[DFT-r2SCAN] Ca6Ni16Si7 [Fm-3m]: ρ = 5.74 g/cm^3, energy above the lowest-energy combination of other phases = 63 meV per atom, cohesive energy of the solid = 4.58 eV per atom, N(EF) = 0.67 per eV per atom
[r2SCANh] Ag7Ga8MoTe4S12 [P1]: ρ = 5.08 g/cm^3, energy above the lowest-energy combination of other phases = 121 meV per atom
[DFT-r2SCAN] BaZrTi₅O₃N₅ [I4/mmm, tetragonal]: ρ = 5.60 g/cm^3, energy above the lowest-energy combination of other phases = 71 meV per atom, cohesive energy of the solid = 6.66 eV per atom, N(EF) = 0.24 per eV per atom
[r2SCAN+rVV10] Zn₅Sb₂Te₄ [P4₂/mnm, tetragonal]: ρ = 5.48 g/cm^3, cohesive energy of the solid = 2.53 eV per atom